{"formula": "NaCrSe₂", "sg": "R3̄m, no. 166", "case": "(112̄0) surface, slab thickness = 7.3 Å", "xc": "HSEsol", "ionization potential [eV]": 5.11}
{"formula": "TiSiC₂", "sg": "Cm, no. 8", "case": "As_C center (site 8 of 8), 1 out of 24", "xc": "TPSS", "net spin moment of the cell [μB]": 0.981, "largest spin moment on one atom [μB]": 0.127}
{"formula": "Zn5S3SeTe", "sg": "Imm2", "xc": "HSE", "theoretical band gap [eV]": 2.18}
{"formula": "Ga₃AlP₂Sb₂", "sg": "Cm, no. 8", "case": "Se_Sb center (next to 2 Al and 2 Ga), 1 out of 8", "xc": "PBEsol+D3(BJ)", "remark": "doubtful: it includes the strain energy of another functional's geometry", "substitution energy [eV]": -0.74}
{"formula": "Pb₂FeTaO₆", "sg": "Fm3̄m, no. 225", "xc": "GGA-PBE", "remark": "not the ground state", "net moment [μB per atom]": 0.50}
{"formula": "RuSbS", "sg": "P21/c", "xc": "PET-OMAD-S (machine-learned potential)", "energy of formation [eV per atom]": -0.53}
{"formula": "RuNbO₄", "sg": "Cmmm, no. 65", "case": "neutral V_O center (next to 1 Nb and 2 Ru), 24-atom supercell, referenced to the pure elements", "xc": "LAK", "remark": "doubtful: it includes the strain energy of another functional's geometry", "defect formation energy [eV]": 4.19}
{"formula": "NaTaO3", "sg": "R3c", "case": "(11-20) surface, 5.5 Å film", "xc": "r²SCAN", "ionization potential [eV]": 6.11}
{"formula": "InGaSeTe", "case": "neutral Ga vacancy in a sheet, 36-atom cell, from the pure elements", "xc": "GGA-PBEsol", "defect formation energy [eV]": 1.22}
{"formula": "low quartz (SiO₂)", "case": "(0001) surface, slab thickness = 10.9 Å", "experiment": "SiO2 (amorphous): ionisation energy = 9.4 eV", "xc": "PBEsol+D3", "ionization potential [eV]": 8.36}
{"formula": "TaMo2", "sg": "Cmcm", "case": "(001) surface, 4.5 Å film", "xc": "GGA-PBEsol", "remark": "doubtful", "density of states within about 0.2 eV of the Fermi level [states/eV per atom]": 1.037}
{"formula": "CdInAlO4", "sg": "R3m", "case": "(11-20) surface, 6.6 Å film", "xc": "GGA-PBEsol", "ionization potential [eV]": 6.14}
{"formula": "NaSi2", "sg": "P4132", "xc": "DFT-LDA", "theoretical gap between filled and empty levels [eV]": 0.047}
{"formula": "BiSb₃O₄Br₄", "case": "2D sheet", "xc": "r²SCAN", "remark": "doubtful", "ionization potential [eV]": 6.86}
{"formula": "ZnCd₃P₈", "sg": "C222, no. 21", "xc": "PET-OMAD-S (machine-learned potential)", "shear modulus (Hill average) [GPa]": 27.93, "Young's modulus (Hill average) [GPa]": 71.32, "highest zone-centre vibration of the computed cell [cm⁻¹]": 449.1, "energy of mixing from CdP2 and ZnP2 in the I4122 structure [meV/atom]": 4.003, "Poisson's ratio (Hill average)": 0.277, "longitudinal speed of sound in a polycrystal [km/s]": 4.571}
{"formula": "SiGeO₄", "sg": "P6₃, no. 173", "xc": "GGA-PBE", "volume [Å³ per atom]": 17.0}